[phonons at Γ and the response to a field (r2SCAN)] InY3Te6 (Cmc21, no. 36), temperature: 900, bands: hse06, carriers: holes, doping: 19: zero-frequency dielectric constant ε(0) given to AMSET = 15.1, effective energy of the polar optical phonons = 21 meV
[r2SCAN] Bi6NiLa2 (P-4m2, no. 115): net magnetic moment μ = 0.00 μ_B/atom
[Boltzmann equation in PET-MAD, on a structure that the potential relaxed and DFT didn't] Cu6BaO4 (Pban, no. 50), temperature: 300: relative weight of the Wigner coherence term in κ_lat at room temperature (BTE with an ML interatomic potential) = 23.66 %, 4-phonon scattering normalised by total scattering for heat-transporting modes at room temperature (phonon Boltzmann equation, MLFF) = 15.6 %, MLIP-BTE mean free path Λ50 at 50% thermal conductivity accumulation at room temperature = 5.4 nm, aa component of the lattice thermal conductivity tensor at room temperature (phonon Boltzmann equation, ML interatomic potential) = 1.44 W/mK, lattice thermal conductivity along the b axis at room temperature from the Boltzmann transport equation with a machine-learning potential = 1.22 W/mK, c-axis κ_lat at room temperature from Boltzmann transport with a machine-learned force field = 0.69 W/mK
[at 0 K, LDA] LiSi2As3 (Cmc21, no. 36): maximum clamped Pockels coefficient r^S = 7.44 pm/V, maximum clamped electro-optic figure of merit n³r = 335.2 pm/V, maximum clamped n³r/ε (ε along the applied field) = 22.00 pm/V